Calculated properties

Task: estimate the HSE06-D3(BJ)//r²SCAN+rVV10 result for the etch step (*O)2SiF(OH) + HF(g) + HF(g) → (*O)SiF2(OH) + *OH + HF(g) (HF breaking the Si-O back bond, with a second HF as the proton's relay) on amorphous SiO2 with 4.1 OH per nm² (at a site where one Si atom starts bonded to F at 1.59, O at 1.59, O at 1.61, O at 1.63 Å, 1.45 nm² cell) (remark: not checked against measurements; a better way to the gas may need less; one patch of a glass that a learned potential made; one site of one small amorphous model; the reference surface relaxed to a lower form; the surface is metastable, as it has a lower form).
Answer: desorption energy of the gaseous reaction product 0.66 eV